{"compound": "Ag11Sr3", "space_group": "Immm", "method": "r2SCAN meta-GGA", "bulk modulus [GPa]": 60}
{"compound": "rosiaite-type CaSb2O6", "method": "Boltzmann equation in r2SCAN", "share of the lattice thermal conductivity that is tunnelling between modes at 300 K by the Boltzmann equation in r2SCAN [%]": 1.65, "ratio of the lattice thermal conductivity in r2SCAN at 300 K in the best direction to that in the worst": 2.72, "lattice thermal conductivity in r2SCAN at 300 K in the worst direction [W/(m K)]": 6.12, "mean width of the phonons, as a share of their frequency, in r2SCAN at 300 K [%]": 0.9, "mean lattice thermal conductivity at 300 K by the Boltzmann equation in r2SCAN [W/(m K)]": 13.15}
{"compound": "PdMg3", "space_group": "P6_3/mmc", "method": "r2SCAN, for the best-conducting or the mean polarisation", "energy of the lowest plasmon for the best-conducting or the mean polarisation [eV]": 12.32}
{"compound": "VCrO3", "space_group": "R3c", "method": "r2SCAN+U", "shear modulus [GPa]": 106, "Young's modulus [GPa]": 275}
{"compound": "Ti2In2O7", "space_group": "C2/m", "system": "temperature: 300", "method": "PET-OMat, anharmonic (SCPH), on a structure that the potential relaxed and DFT didn't", "lowest static frequency in the superlattice at 300 K by SCPH in a learned potential [cm⁻¹]": 57, "static frequency of the softest mode that doubles the cell at 300 K by SCPH in a learned potential [cm⁻¹]": 57, "anharmonicity σ, with zero-point motion, at 300 K by SCPH in a learned potential": 0.226, "vibrational free energy at 300 K by SCPH in a learned potential [meV per atom]": 35.7, "temperature from which it is stable by SCPH in a learned potential [K]": 0.0, "anharmonicity σ, without zero-point motion, at 300 K by SCPH in a learned potential": 0.22}
{"compound": "orthorhombic Ti2La2O7", "space_group": "Cmc2_1", "method": "HSE06, on the structure from r2SCAN, of the electrons alone, at long wavelengths", "refractive index in HSE06": 2.175, "birefringence in HSE06": 0.073}
{"compound": "ZnIn2SnO6", "space_group": "R3", "method": "ensemble Monte Carlo (on r2SCAN's valleys corrected by HSE06)", "mean velocity of electrons over their first 50 nm at 300 kV/cm [10⁷ cm/s]": 2.74, "drift velocity of electrons at 300 kV/cm [10⁷ cm/s]": 2.82}
{"compound": "Ni3PdSi4", "space_group": "P21/m", "method": "r2SCAN meta-GGA", "net magnetic moment [μB per atom]": 0.00}
{"compound": "Ti2InN", "space_group": "P63/mmc", "method": "r2SCAN+rVV10", "width of the hyperbolic range of photon energy [eV]": 0.00, "chroma C*": 5, "lightness L*": 78, "redness a*": -3, "yellowness b*": 4, "least plasma energy over polarisations [eV]": 3.39}
{"compound": "Al2Zn3S6", "space_group": "R3", "method": "HSE06 hybrid DFT", "theoretical least direct gap [eV]": 3.71, "density [g/cm³]": 3.17, "energy above competing phases [meV/atom]": 30}
{"compound": "SnPb4Te5", "space_group": "R-3m", "method": "r2SCAN+rVV10", "static dielectric constant": 458.5, "lab value": "Pb0.8Sn0.2Te (alloy, Fm-3m): static permittivity = 450 (film, 300 K, intrinsic, at 9 GHz, epitaxial layer, microwave transmission)"}
{"compound": "beta-UNiO4", "method": "r2SCAN+U", "remark": "without scattering by spins", "lattice thermal conductivity along a at 300 K by the Boltzmann equation in r2SCAN+U [W/(m K)]": 7.23, "lattice thermal conductivity along b at 300 K by the Boltzmann equation in r2SCAN+U [W/(m K)]": 7.25, "lattice thermal conductivity along c at 300 K by the Boltzmann equation in r2SCAN+U [W/(m K)]": 5.84, "lattice thermal conductivity in its best direction at 300 K by the Boltzmann equation in r2SCAN+U [W/(m K)]": 7.25, "mean lattice thermal conductivity with one isotope of each element at 300 K by the Boltzmann equation in r2SCAN+U [W/(m K)]": 6.79}